Computed values

## pseudomorphic Si0.5Ge0.5 on Si(001), Ge atom (bonded to 4 Si at 2.40 to 2.60 Å; 2.2 Å from the defect's centre; 0.9 Å into the Si0.5Ge0.5 from the interface) at a Si vacancy (charge -2; 2.1 Å into the Si0.5Ge0.5 from the interface) in a stack
HSE06 ΔSCF results
remark: atoms' shifts narrowly missed their lab check; one small model of the interface
core-level Ge 2p binding-energy shift (relative to the same atom without the defect): -0.85 eV

## HfO2 on Ge(001), Ge atom (bonded to 3 Ge at 2.51 to 2.61 Å; 0.0 Å from the defect's centre; 0.2 Å into the Ge from the interface) at a Ge dangling bond (backed by three Ge) (charge -1; 0.2 Å into the Ge from the interface) in a stack
r²SCAN ΔSCF on HSE06 geometries results
remark: atoms' shifts narrowly missed their lab check; one small model of the interface
core-level Ge 2p binding-energy shift (relative to the same atom without the defect): -0.92 eV

## hexagonal La2O3, F–Ge complex (F_O–Ge_La), charge 0, on the O site with 4 La at 2.37 to 2.45 Å, atom: Ge with 3 O at 1.91 to 2.06 Å, part of the defect
HSE06 ΔSCF on r²SCAN geometries results
remark: such values missed their lab check
core-level Ge 2p binding-energy shift (relative to Ge on La's site at charge +1): -1.25 eV

## diamond-cubic Ge [Fd-3m], In on Ge's site next to interstitial F, at the measured lattice, charge 0, atom: Ge with 1 F at 1.85 Å and 3 Ge at 2.42 to 2.43 Å, 1.8 Å from the defect
HSE06 ΔSCF on r²SCAN geometries results
remark: such values missed their lab check; one k-point can split like atoms by about 0.3 eV
core-level Ge 2p binding-energy shift (relative to the perfect crystal): 0.71 eV